First-principles data

1. KO<sub>3</sub>Br (No. 160): DFT-HSE06 calculated E<sub>gap</sub> 5.1 eV
2. YSF (No. 166): DFT-PBEsol calculated direct gap E<sub>g</sub>,dir 3.401 eV
3. In<sub>3</sub>BP<sub>4</sub> (No. 215): DFT-PBEsol speed of sound (longitudinal, polycrystalline) 5.392 km/s, polycrystalline shear wave velocity 2.944 km/s, Debye temperature from elastic wave velocities 353.5 K
4. GaAlP2 (P3m1), on the lattice of InAlP2: DFT-PBEsol mean nearest-neighbour (NN) spacing 2.452 Å, Ga-site bond length averaged over the 4 nearest neighbours 2.457 Å
5. MgZn<sub>2</sub>Se<sub>3</sub> (No. 119): DFT-PBEsol ρ 4.589 g/cm3, mean nearest-neighbour (NN) spacing 2.470 Å, unit-cell edge length a 4.048 Å, length of lattice vector c 17.31 Å, Se-site bond length averaged over the 4 nearest neighbours 2.486 Å
6. alpha-Zr (No. 194), under 4 GPa: optB86b-vdW density of electronic states g(E) within roughly 0.2 eV on either side of the Fermi level 1.009 states/eV per atom, average Fermi velocity 3.437 10⁵ m/s
7. CaF<sub>2</sub> (No. 225): DFT (LDA) calculated E<sub>gap</sub> 7.4 eV; vs expt.: band gap 12.1 eV (bulk)
8. VPd<sub>2</sub> (No. 71): DFT-r2SCAN density of electronic states g(E) within roughly 0.2 eV on either side of the Fermi level 0.786 states/eV per atom, average Fermi velocity 4.239 10⁵ m/s